{"compound": "Cs2GeF2Cl4", "space_group": "I4/mmm", "method": "DFT-LDA", "conduction-band effective mass [m_e]": 0.71}
{"compound": "TiSi2C3", "space_group": "P3m1", "method": "DFT (PBEsol)", "remark": "doubtful", "conduction-band effective mass [m_e]": 0.83}
{"compound": "MgCdSSe", "space_group": "P3m1", "system": "at 6 GPa", "method": "DFT (PBEsol)", "conduction-band effective mass [m_e]": 0.17}
{"compound": "H4PbNCl3", "space_group": "R3", "method": "DFT (PBEsol)", "conduction-band effective mass [m_e]": 0.52}
{"compound": "In2Al2AsSb3", "space_group": "P-4m2", "method": "TPSS", "remark": "doubtful: the gap is so narrow that the bands may be inverted", "conduction-band effective mass [m_e]": 0.03}
{"compound": "gold bismuth fluoride AuBiF4", "space_group": "I41/amd", "method": "HSE12s", "conduction-band effective mass [m_e]": 1.66}
{"compound": "Sn2Pt2S4TeSe3", "space_group": "Cm", "method": "rev-vdW-DF2", "remark": "doubtful", "conduction-band effective mass [m_e]": 0.61}
{"compound": "Ge2SO3", "space_group": "Cm", "method": "DFT-LDA", "conduction-band effective mass [m_e]": 0.35}
{"compound": "calcium thallium indium bromide CaTlInBr4", "space_group": "Cm", "method": "r2SCAN+rVV10", "conduction-band effective mass [m_e]": 0.56}
{"compound": "Ca2Li2SeTeF2", "space_group": "P4mm", "method": "DFT (PBEsol)", "conduction-band effective mass [m_e]": 0.37}
{"compound": "Au3N", "space_group": "Pm-3m", "method": "DFT (PBEsol)", "remark": "doubtful: the gap is so narrow that the bands may be inverted", "conduction-band effective mass [m_e]": 0.35}
{"compound": "Ba2Ca2As2O", "space_group": "I4/mmm", "method": "SOGGA", "conduction-band effective mass [m_e]": 0.12}